Simulation summary

Task: estimate the harmonic transition-state theory on RPBE//rev-vdW-DF2 result for the reaction Ru(CH2CHCHCH2)(PhEt)* → Ru(CH2CHCHCH2)* + PhEt* on Ru(0001) precovered with 5.0 O per nm² (1.59 nm² cell, PhEt: ethylbenzene) (remark: may be too fast, as any rise to the separated fragments isn't counted).
Answer: log10 of the reaction probability per collision from the gas (300 °C, if the layer doesn't block it) -11.5

Task: estimate the harmonic transition-state theory on rev-vdW-DF2 result for (CH3)3CNH2* → CH3C(CH2)(CH3)NH2* + H* on Mo(110) precovered with 1.8 CH2CHCHCH2/nm² (supercell area of 1.12 nm²) (remark: this method missed its lab check on clean surfaces' barriers; the layer has a lower arrangement that the search missed; any barrier to entering the layer is left out; may be too fast, as any rise to the separated fragments isn't counted).
Answer: log10 of the reaction probability per collision from the gas (300 °C, if the layer doesn't block it) -0.1